CH2CHCCH2/Rh(111) / RPBE//rev-vdW-DF2 (remark: the same calculation in rev-vdW-DF2 missed its lab check) / formation energy (against CH4(g) and H2(g)) 4.55 eV
SiH2I/Mo(321) / RPBE//rev-vdW-DF2 (remark: the same calculation in rev-vdW-DF2 missed its lab check; some starts fell apart, so it may be short-lived) / formation energy (against SiH4(g), HI(g) and H2(g)) -2.12 eV
CH2NHC/Ru(10-11) / optB88-vdW//rev-vdW-DF2 (remark: the same calculation in rev-vdW-DF2 missed its lab check) / formation energy (against CH4(g), NH3(g) and H2(g)) 1.71 eV
substitutional F at the O site in low-density amorphous InGaZnO4 (ρ = 4.75 g/cm³), threefold O site in the pristine host with Ga at 1.81 Å and In at 2.05 and 2.21 Å, EF = EC, ½F2 and ½O2 as references / HSE06 (relaxed in HSE06) (remark: a learned potential made the glass; not checked against measurements; one site in one model; may include the glass's own relaxation) / formation energy (charge +1) -0.19 eV